Calculations on the point defect Mn$_\text{Ga}$ in wurtzite GaN (#186) (charge 0, spin 2, about C3v symmetry, nucleus: Ga with 4 N at 1.93 to 1.96 Å, 3.19 Å from the atom with the most spin, mean of 6 alike) with r2SCAN on HSE06 geometries (remark: the sign means little, as η is near 1) yield a ⁶⁹Ga quadrupole coupling constant of 4.36 MHz.